PBE+D3(BJ) gives a 2D form of CuSnO$_2$ in No. 99 (1-layer-thick film) (remark: doubtful) an electronic density of states near the Fermi level (within about 0.2 eV) of 0.259 states/eV per atom.
PBE+D3(BJ) predicts that TaWS$_3$Se in No. 156 has an electronic density of states near the Fermi level (within about 0.4 eV) of 0.344 states/eV per atom.
PBE+D3(BJ) predicts that a sheet of Bi2Sb2Se3Te3 in Cm (2 layers) (remark: doubtful) has a CBM depth below vacuum of 4.90 eV.
vdW-DF-cx predicts that the (001) surface of PdNi5 in P2/m (18.3 Å film) has a vacuum work function of 5.05 eV.
r2SCAN predicts that CeAgSb$_2$ in No. 129 (remark: doubtful) has an electronic density of states near the Fermi level (within about 0.2 eV) of 1.048 states/eV per atom and a spin polarisation near the Fermi level of 82.67 %.
r2SCAN predicts that RhNiAl$_2$(110) surface in No. 123 (thickness t = 4.1 Å) has an electronic density of states near the Fermi level (within about 0.2 eV) of 0.528 states/eV per atom.
PBEsol predicts that CSi$_3$ in No. 156 has an electronic density of states near the Fermi level (within about 0.2 eV) of 0.246 states/eV per atom and a mean Fermi velocity ⟨v$_F$⟩ of 5.516 10⁵ m/s.
vdW-DF-cx gives TiAl(100) surface in No. 129 (thickness t = 9.8 Å) an electronic density of states near the Fermi level (within about 0.2 eV) of 0.966 states/eV per atom.
PBE+D3 gives the (100) surface of Ag2InGaSe4 in I-4 (6.0 Å film) an IP of 5.39 eV.
PBEsol predicts that Ca$_2$P(11$\bar{2}$0) surface in No. 166 (thickness t = 6.2 Å) has a vacuum work function of 2.81 eV.
PBE predicts that the (11-20) surface of w-BN in P63mc (3.8 Å film) has an IP of 6.21 eV.
PBEsol gives a 2D form of VSe$_2$ in No. 164 (1-layer-thick film) an electronic density of states near the Fermi level (within about 0.2 eV) of 0.650 states/eV per atom, a spin polarisation near the Fermi level of -14.31 % and a highest spin moment of any atom of 0.392 μ_B.
PBEsol predicts that a neutral Zr vacancy in ordered Zr$_{0.5}$Ti$_{0.5}$H in No. 47 (calculated in a cell of 32 atoms) has a mean outward displacement of first-shell atoms from the defect site of -0.216 Å and a largest atomic shift in the host crystal of 0.299 Å.
HSE06@PBE predicts that GaBP$_2$(11$\bar{2}$0) surface in No. 156 (thickness t = 8.8 Å) has an IP of 5.34 eV.
PET-OMat-S (machine-learned potential) gives Pd$_3$Li(111) surface in No. 221 (thickness t = 9.0 Å) a surface formation energy of 1.13 J/m2.
PBEsol predicts that ordered CdS$_{0.2}$Te$_{0.8}$(11$\bar{2}$0) surface in No. 160 (thickness t = 9.0 Å) has a surface formation energy of 0.24 J/m2.